Q: What does r2SCAN give for FeCo2ZnC (C2/m) (remark: the magnetic order is undecided)?
A: The maximum atomic magnetic moment μ_max is 2.20 Bohr magnetons, the magnetization is 0.00 T, the magnitude of the spin polarisation P at the Fermi energy is 0.0 % and the E(lowest non-FM order) − E(FM) is -2 meV per magnetic atom.

Task: estimate the r²SCAN+rVV10 result for VMoS4 (P-6m2) (remark: the magnetic order is undecided).
Answer: maximum atomic magnetic moment μ_max 0.90 Bohr magnetons, magnetization 0.10 T, magnitude of the spin polarisation P at the Fermi energy 56 % and E(lowest non-FM order) − E(FM) 0.0 meV per magnetic atom

Q: What does r²SCAN+rVV10 give for Rb2NiO2 (I4/mmm)?
A: The maximum atomic magnetic moment μ_max is 1.27 Bohr magnetons, the magnetization is 0.00 T and the E(lowest non-FM order) − E(FM) is -5 meV per magnetic atom.

Q: What does r2SCAN give for CaRu2O6 (Pmn21)?
A: The maximum atomic magnetic moment μ_max is 1.24 Bohr magnetons, the magnetization is 0.00 T and the E(lowest non-FM order) − E(FM) is -151 meV per magnetic atom.